PBE run on Hf₂O₈TiV (Pm, no. 6), neutral Vac_O (site 6 of 8), 24 atoms/cell finished: theoretical widest gap in the density of states around EF = 2.410 eV, theoretical HOMO-LUMO gap = 0.224 eV
HSE06 run on Al₂NP (R3m, no. 160), neutral V_N, 28 atoms/cell (remark: doubtful: the moment doesn't fit the electron count, so bands are partly filled on this k-mesh) finished: theoretical widest gap in the density of states around EF = 0.367 eV, theoretical HOMO-LUMO gap = 0.000 eV, net spin magnetization integrated over the cell = 1.996 Bohr magnetons, highest spin moment of any atom = 0.087 Bohr magnetons